transition-state theory on rev-vdW-DF2//r2SCAN+rVV10 predicts that the reaction SiMe3(NMe2) → SiMe3* + NMe2* (opening one of the surface's Si-N bonds; SiMe3(NMe2) = (dimethylamino)trimethylsilane) on a-Si$_{3}$N$_{4}$ with 4.3 F/nm² and 4.3 NH/nm² (supercell area 1.16 nm², p$_{gas}$ = 10 Pa) (remark: this method missed its lab check on sticking probabilities; its edge-sharing tetrahedra may be unusually reactive; one patch of a glass that a learned potential made; the saddle covers only part of the step; the slab has a lower form; with estimated vibrations) has an Arrhenius activation energy at 250 °C, relative to the adsorbed state of 1.00 eV, a log10 of the first-order rate constant for reaction of the adsorbed species, in s⁻¹, at 250 °C of 1.0, a lg(k$_{rev}$/s⁻¹), T = 250 °C of 3.3 and a log10(r$_{fwd}$ / s⁻¹) per site at 250 °C, reverse reaction neglected of -7.1.

transition-state theory on rev-vdW-DF2//r2SCAN+rVV10 gives the reaction OH* + HexSH → C6H13S* + H2O (HexSH = hexanethiol) on a-SiO$_{2}$ with an OH site density of 4.1 sites/nm² (supercell area 1.45 nm², p$_{gas}$ = 10 Pa) (remark: this method missed its lab check on sticking probabilities; one patch of a glass that a learned potential made; the slab has a lower form) an Arrhenius activation energy at 250 °C, relative to the adsorbed state of 1.48 eV, a log10 of the first-order rate constant for reaction of the adsorbed species, in s⁻¹, at 250 °C of -2.0, a lg(k$_{rev}$/s⁻¹), T = 250 °C of 5.9 and a log10 γ (γ = reaction probability per collision) at 250 °C of -11.5.

transition-state theory on ωB97M-V//r2SCAN+rVV10 gives the reaction CH3S* + H2 → MeSH + H* at a full inhibitor layer of methanethiol (bound by MeSH + OH* → CH3S* + H2O; 4.5 per nm²) on amorphous Al2O3 with 7.2 OH per nm² (1.11 nm² cell, gas at 10 Pa) (remark: r2SCAN+rVV10 missed its lab check on layers' densities and losses; one patch of a glass that a learned potential made; the slab has a lower form) an Arrhenius activation energy at 250 °C, relative to the adsorbed state of 1.76 eV, a log10 of the first-order rate constant for reaction of the adsorbed species, in s⁻¹, at 250 °C of -6.6, a lg(k$_{rev}$/s⁻¹), T = 250 °C of 1.5, an activation energy from the local Arrhenius slope for gaseous product desorption at 250 °C of 0.51 eV, a lg(k$_{des}$/s⁻¹) for gaseous product desorption, T = 250 °C of 10.9 and a log10 γ (γ = reaction probability per collision) at 250 °C of -19.2.

transition-state theory on r2SCAN+rVV10 gives the reaction [C2H3O2]* + HfCpCl3 → Cl* + [C2H3O2]Hf(C5H5)Cl2* (HfCpCl3 = trichloro(cyclopentadienyl)hafnium) at a full inhibitor layer of acetic acid (bound by AcOH → C2H3O2* + ½ H2; 7.6 per nm²), less one molecule per cell, on clean Ru(0001) (supercell area 1.57 nm², p$_{gas}$ = 10 Pa) (remark: not checked against measurements; with estimated vibrations) an Arrhenius activation energy at 250 °C, relative to the adsorbed state of 0.73 eV, a base-10 logarithm of the Arrhenius A factor for reaction from the adsorbed precursor state in s⁻¹ at 250 °C of 11.8, a log10 of the first-order rate constant for reaction of the adsorbed species, in s⁻¹, at 250 °C of 4.7, a lg(k$_{rev}$/s⁻¹), T = 250 °C of -4.1 and a log10 γ (γ = reaction probability per collision) at 250 °C of -9.9.

transition-state theory on rev-vdW-DF2//r2SCAN+rVV10 predicts that the reaction Mo(CO)6 → Mo(CO)5* + CO* at a full inhibitor layer of ethanethiol (bound by EtSH → C2H5S* + ½ H2; 6.1 per nm²) on clean W(110) (supercell area 1.48 nm², p$_{gas}$ = 10 Pa) (remark: not checked against measurements; the inhibitors move aside, over an unknown barrier; with estimated vibrations) has an Arrhenius activation energy at 250 °C, relative to the adsorbed state of 2.62 eV, a log10 of the first-order rate constant for reaction of the adsorbed species, in s⁻¹, at 250 °C of -15.2, a lg(k$_{rev}$/s⁻¹), T = 250 °C of -8.2 and a log10 γ (γ = reaction probability per collision) at 250 °C of -30.3.

transition-state theory on r2SCAN+rVV10 predicts that the reaction SiMe2(nBu)(NMe2) → C8H20NSi* + H* (by C-H scission, on the surface's metal atoms; SiMe2(nBu)(NMe2) = butyl(dimethylamino)dimethylsilane) on clean TiN (100) facet (supercell area 1.16 nm², p$_{gas}$ = 10 Pa) (remark: this method missed its lab check on sticking probabilities; crowded by its periodic images) has an Arrhenius activation energy at 250 °C, relative to the adsorbed state of 1.37 eV, a base-10 logarithm of the Arrhenius A factor for reaction from the adsorbed precursor state in s⁻¹ at 250 °C of 12.3, a log10 of the first-order rate constant for reaction of the adsorbed species, in s⁻¹, at 250 °C of -0.9, a lg(k$_{rev}$/s⁻¹), T = 250 °C of 0.3 and a log10 γ (γ = reaction probability per collision) at 250 °C of -7.4.

transition-state theory on optB88-vdW//r2SCAN+rVV10 gives the reaction O-H* + HfCl4 → O-HfCl3* + HCl at a full inhibitor layer of 2,2,6,6-tetramethyl-3,5-heptanedione (enol) (bound by Hthd + OH* → C11H19O2* + H2O; 1.7 per nm²), less one molecule per cell, on a-HfO$_{2}$ with an OH site density of 6.7 sites/nm² (supercell area 1.19 nm², p$_{gas}$ = 10 Pa) (remark: not checked against measurements; an unconfirmed saddle; one patch of a glass that a learned potential made; with estimated vibrations) an Arrhenius activation energy at 250 °C, relative to the adsorbed state of 0.57 eV, a log10 of the first-order rate constant for reaction of the adsorbed species, in s⁻¹, at 250 °C of 7.7 and a log10 γ (γ = reaction probability per collision) at 250 °C of 0.0.

transition-state theory on optB88-vdW//r2SCAN+rVV10 predicts that the reaction O-H* + HfCl4 → O-HfCl3* + HCl at a full inhibitor layer of butanethiol (bound by BuSH + OH* → C4H9S* + H2O; 3.0 per nm²) on hydroxylated m-ZrO$_{2}$($\bar{1}$11) with 4.5 bridging OH/nm² (supercell area 1.33 nm², p$_{gas}$ = 10 Pa) (remark: not checked against measurements; from a constrained structure, not a true saddle; the products lie above the transition state; with estimated vibrations) has an Arrhenius activation energy at 250 °C, relative to the adsorbed state of 1.14 eV, a log10 of the first-order rate constant for reaction of the adsorbed species, in s⁻¹, at 250 °C of 2.1 and a log10 γ (γ = reaction probability per collision) at 250 °C of 0.0.